Relaxed structures from a DFT study of the gas-phase ligand exchange ScBr3 + GeH4 → ScHBr2 + GeH3Br

They can include metastable forms and fragments. Learned potentials proposed many of the starting structures.

The reactants' complex (3 Br, 1 Ge, 4 H and 1 Sc atoms, singlet), relaxed in ωB97X-D3(BJ):
9
pbc="F F F"
Sc 0.371 -0.218 1.568
Br -1.982 0.275 1.915
Br 1.101 -2.474 1.052
Br 1.995 1.28 2.546
Ge -0.347 0.201 -1.464
H 0.58 0.699 -0.293
H 0.636 -0.087 -2.595
H -1.075 -1.048 -0.98
H -1.28 1.372 -1.75
